PmAlSi (space group I4<sub>1</sub>md); PBEsol, fully quasi-harmonic; mean linear thermal expansion at 300 K in the full quasi-harmonic approximation by PBEsol 10.1 10⁻⁶/K
B1 lanthanum monoantimonide; DFT-PBEsol; mean linear thermal expansion at 300 K in the full quasi-harmonic approximation by PBEsol 10.3 10⁻⁶/K; share of the other modes' expansion at 300 K that stiffening modes cancel, by PBEsol 3 %